Simulation summary

We ran vdW-DF2 on H2Se adsorbed on bare Ru(0001) (coverage 0.99 per nm², intact) (remark: at best metastable, as a reacted form is lower in r2SCAN+rVV10) and found that its minimum Se-Ru distance between adsorbate Se and surface Ru is 2.65 Å.